First-principles data

Calculations on ZrMo4 [I4/m] with DFT (r2SCAN) yield a volume of 17 Å³ per atom.
With SevenNet-0 (machine-learned potential), we obtain for Al6Ni2Pt3Rh [I4mm, tetragonal] a volume of 14 Å³ per atom.
Calculations on BeGaN3Si [Cc, monoclinic] with SevenNet-l3i5 (machine-learned potential) yield a volume of 9 Å³ per atom.
With DFT (r2SCAN), we obtain for Zr3TiCd2Au2 [P21/m] a volume of 20 Å³ per atom.
With DFT (r2SCAN), we obtain for CaLaPdAu [F-43m] a volume of 24 Å³ per atom.
With DFT (PBEsol), we obtain for Al4NP2Sb [Pmm2, orthorhombic] a volume of 19 Å³ per atom.
With MACE-MPA-0 (machine-learned potential), we obtain for InZr2 [Cmcm, orthorhombic] a volume of 22 Å³ per atom.
With DFT (PBEsol), we obtain for AsBa3PS8 [P3m1, trigonal] a volume of 25 Å³ per atom.
With DFT (r2SCAN), we obtain for Hf2Mg4N5P3Ti2 [P1, triclinic] a volume of 15 Å³ per atom.
Calculations on Al2Ga3InN6 [P31m, trigonal] with hybrid DFT (HSE06) yield a volume of 12 Å³ per atom.
With DFT (PBEsol), we obtain for BaNiPdZn [R3m, rhombohedral] a volume of 22 Å³ per atom.
With PET-MAD-S 1.6 (machine-learned potential), we obtain for Hf2NZr [C2/m, monoclinic] a volume of 18 Å³ per atom.